DFT results

HgBeTe2 (I-42d); AFQMC on cohesion (with the RPA's size correction); cohesive energy by AFQMC: 2.539 eV per atom; share of the cohesive energy that comes from correlation: 46 %